Simulation summary

Cd2TeSe (R3m)
functional: r²SCAN+rVV10
lattice contribution to the thermal conductivity at 300 K, maximized over direction (Boltzmann equation, r2SCAN functional): 3.56 W/m-K

Y2GeO5 (yttrium oxyorthogermanate) (C2/c), temperature: 300
functional: r²SCAN
lattice contribution to the thermal conductivity at 300 K, maximized over direction (Boltzmann equation, r2SCAN functional): 3.14 W/m-K
Tr(κL)/3 of the isotopically pure material at 300 K (BTE, r2SCAN functional): 3.04 W/m-K
Γ_4ph/Γ_total of heat-carrying phonons at 300 K (r2SCAN, BTE): 8.7 %
Λ50 at 300 K (phonon BTE, r2SCAN): 18.4 nm
lattice thermal conductivity along the a axis at 300 K from the Boltzmann transport equation with r2SCAN: 3.09 W/m-K
lattice thermal conductivity along the b axis at 300 K (BTE, r2SCAN): 3.14 W/m-K

Be2C (diberyllium carbide) (Fm-3m)
functional: r²SCAN
lattice contribution to the thermal conductivity at 300 K, maximized over direction (Boltzmann equation, r2SCAN functional): 108.89 W/m-K

ZnBe2Se3 (Cc)
functional: r²SCAN
lattice contribution to the thermal conductivity at 300 K, maximized over direction (Boltzmann equation, r2SCAN functional): 20.38 W/m-K

LaLu(PO4)2 (I-4m2)
functional: r²SCAN
lattice contribution to the thermal conductivity at 300 K, maximized over direction (Boltzmann equation, r2SCAN functional): 5.83 W/m-K

bismite (bismuth sesquioxide)
functional: r²SCAN+rVV10
lattice contribution to the thermal conductivity at 300 K, maximized over direction (Boltzmann equation, r2SCAN functional): 2.55 W/m-K

Zn2GeSe4 (I-42m)
functional: r²SCAN
lattice contribution to the thermal conductivity at 300 K, maximized over direction (Boltzmann equation, r2SCAN functional): 9.22 W/m-K

Mg2Al2Se5 (P-3m1)
functional: r²SCAN+rVV10
lattice contribution to the thermal conductivity at 300 K, maximized over direction (Boltzmann equation, r2SCAN functional): 8.38 W/m-K

chalcopyrite zinc tin diphosphide
functional: r²SCAN
lattice contribution to the thermal conductivity at 300 K, maximized over direction (Boltzmann equation, r2SCAN functional): 38.78 W/m-K

CuBeGaSe3 (C2221), temperature: 300
functional: r²SCAN
lattice contribution to the thermal conductivity at 300 K, maximized over direction (Boltzmann equation, r2SCAN functional): 10.69 W/m-K
Tr(κL)/3 of the isotopically pure material at 300 K (BTE, r2SCAN functional): 10.24 W/m-K
Γ_4ph/Γ_total of heat-carrying phonons at 300 K (r2SCAN, BTE): 9.4 %
Λ50 at 300 K (phonon BTE, r2SCAN): 251.9 nm
lattice thermal conductivity along the a axis at 300 K from the Boltzmann transport equation with r2SCAN: 10.53 W/m-K
lattice thermal conductivity along the b axis at 300 K (BTE, r2SCAN): 8.99 W/m-K

Ruddlesden–Popper Sr3Ti2O7 (I4/mmm)
functional: r²SCAN
lattice contribution to the thermal conductivity at 300 K, maximized over direction (Boltzmann equation, r2SCAN functional): 5.83 W/m-K

La3SnS6 (Cm), temperature: 300, grain: 20
functional: r²SCAN+rVV10
lattice contribution to the thermal conductivity at 300 K, maximized over direction (Boltzmann equation, r2SCAN functional): 1.48 W/m-K
Tr(κL)/3 of the isotopically pure material at 300 K (BTE, r2SCAN functional): 1.21 W/m-K
Γ_4ph/Γ_total of heat-carrying phonons at 300 K (r2SCAN, BTE): 9.0 %
Λ50 at 300 K (phonon BTE, r2SCAN): 10.5 nm
lattice thermal conductivity along the a axis at 300 K from the Boltzmann transport equation with r2SCAN: 1.01 W/m-K
lattice thermal conductivity along the b axis at 300 K (BTE, r2SCAN): 1.15 W/m-K

RbScO2 (R-3m)
functional: r²SCAN
lattice contribution to the thermal conductivity at 300 K, maximized over direction (Boltzmann equation, r2SCAN functional): 9.84 W/m-K

CuGa2AsS2 (I-4m2)
functional: r²SCAN+rVV10
lattice contribution to the thermal conductivity at 300 K, maximized over direction (Boltzmann equation, r2SCAN functional): 12.95 W/m-K
relative increase in κph at T = 300 K with all elements monoisotopic (r²SCAN including dispersion forces): 0.83 %

α-aluminum(III) oxide (R-3c)
functional: r²SCAN+rVV10
lattice contribution to the thermal conductivity at 300 K, maximized over direction (Boltzmann equation, r2SCAN functional): 40.30 W/m-K

AgIn2AsTe2 (I-4m2)
functional: r²SCAN+rVV10
lattice contribution to the thermal conductivity at 300 K, maximized over direction (Boltzmann equation, r2SCAN functional): 2.31 W/m-K
relative increase in κph at T = 300 K with all elements monoisotopic (r²SCAN including dispersion forces): 0.3 %

benitoite (BaTiSi3O9)
functional: r²SCAN
lattice contribution to the thermal conductivity at 300 K, maximized over direction (Boltzmann equation, r2SCAN functional): 4.42 W/m-K

Cd3BeTe4 (I-42m), temperature: 300, grain: 20
functional: r²SCAN+rVV10
lattice contribution to the thermal conductivity at 300 K, maximized over direction (Boltzmann equation, r2SCAN functional): 4.35 W/m-K
Tr(κL)/3 of the isotopically pure material at 300 K (BTE, r2SCAN functional): 4.14 W/m-K
Γ_4ph/Γ_total of heat-carrying phonons at 300 K (r2SCAN, BTE): 21.7 %
Λ50 at 300 K (phonon BTE, r2SCAN): 97.2 nm
lattice thermal conductivity along the a axis at 300 K from the Boltzmann transport equation with r2SCAN: 4.35 W/m-K
lattice thermal conductivity along the b axis at 300 K (BTE, r2SCAN): 4.35 W/m-K

Al2GeS (I-42d)
functional: r²SCAN
lattice contribution to the thermal conductivity at 300 K, maximized over direction (Boltzmann equation, r2SCAN functional): 17.39 W/m-K

CsMg4P3 (P4/mmm)
functional: r²SCAN
lattice contribution to the thermal conductivity at 300 K, maximized over direction (Boltzmann equation, r2SCAN functional): 4.71 W/m-K
r2SCAN isotope effect P = (κ_pure − κ_nat)/κ_nat on the lattice thermal conductivity at 300 K: 2.01 %

Sr4SnN4 (P-1)
functional: r²SCAN+rVV10
lattice contribution to the thermal conductivity at 300 K, maximized over direction (Boltzmann equation, r2SCAN functional): 3.42 W/m-K

Li2MgGeO4 (lithium magnesium germanate) (Pc)
functional: r²SCAN
lattice contribution to the thermal conductivity at 300 K, maximized over direction (Boltzmann equation, r2SCAN functional): 17.27 W/m-K

AlSiO3 (P-31m)
functional: r²SCAN
lattice contribution to the thermal conductivity at 300 K, maximized over direction (Boltzmann equation, r2SCAN functional): 68.68 W/m-K
r2SCAN isotope effect P = (κ_pure − κ_nat)/κ_nat on the lattice thermal conductivity at 300 K: 0.57 %

Mg2ZnO3 (P-3m1)
functional: r²SCAN
lattice contribution to the thermal conductivity at 300 K, maximized over direction (Boltzmann equation, r2SCAN functional): 14.34 W/m-K